Formula, Space group, Theory, Maximum local moment m_max [Bohr magnetons], μ_0M_s [T], min(E_non-FM) − EFM [meV per magnetic atom]
monoclinic Li3MnRhO5, C2/m, r²SCAN, 2.53, 0.00, 0.0